Simulation summary

Calculations on Co substituting for Al at the Σ3 (111)[1-10] symmetric tilt grain boundary in CsCl-type RuAl (6.49 solute atoms per nm²) with DFT (LDA) yield a Co solute magnetic moment of 1.31 μB.
With DFT (PBEsol), we obtain for Co_Al substitution at the Σ3 (112)[11̄0] STGB in CsCl-type NiAl (4.98 solute atoms/nm²) (remark: the solute changed the boundary's structure; the functionals differ on the solute's moment) a Co solute magnetic moment of 0.35 μB.
With DFT (r2SCAN), we obtain for Co at the Σ7 (21-30)[0001] symmetric tilt grain boundary in hcp Ru (substituting for Ru, 3.28 solute atoms per nm²) (remark: the functionals differ on the solute's moment) a Co solute magnetic moment of 1.67 μB.
With DFT (LDA), we obtain for cobalt at the Σ5 [001](310) symmetrical tilt grain boundary in fcc copper (substitutional solute on the Cu site, 1.24 atoms nm⁻²) a Co solute magnetic moment of 1.49 μB.